According to r2SCAN+rVV10, ThSbSe (P4/nmm) has a total magnetic moment per atom of 0.00 μB per atom. At the vdW-DF-cx level, HfTeS (P3m1, No. 156) shows a total magnetic moment per atom of 0.00 μB per atom. At the r2SCAN level, Mn3Co4Al intermetallic (I4/mmm, No. 139) shows a total magnetic moment per atom of 1.50 μB per atom. At the r2SCAN level, strontium titanium oxide (SrTi2O5) (Cmcm, No. 63) shows a total magnetic moment per atom of 0.00 μB per atom. At the optB86b-vdW level, GeSe2 (P-3m1, No. 164) shows a total magnetic moment per atom of 0.00 μB per atom. At the r2SCAN+rVV10 level, HgIn2Ga2As4S (R3m) shows a total magnetic moment per atom of 0.00 μB per atom. At the r2SCAN level, bismuth molybdenum oxide (Bi6MoO12) (R-3, No. 148) shows a total magnetic moment per atom of 0.00 μB per atom. At the r2SCAN level, Sc2IrO6 (P321) shows a total magnetic moment per atom of 0.00 μB per atom.